DFT results

reaction CH3OH* + F* → CH3O* + HF* on Mo(110) precovered with 10.7 F per nm², 1.12 nm² cell / harmonic transition-state theory on optB88-vdW//rev-vdW-DF2 (remark: the same calculation in rev-vdW-DF2 missed its lab check on clean surfaces' barriers; the layer rearranges into a lower form than its reference; the layer rearranges into a higher form than its reference, and a lower one may exist; the layer has a lower arrangement that the search missed) / log10 of the forward rate constant in s⁻¹ (200 °C, per site at unit coverages) 10.4 / log10 of the forward rate constant in s⁻¹ (300 °C, per site at unit coverages) 10.9 / log10 of the forward rate constant in s⁻¹ (400 °C, per site at unit coverages) 11.3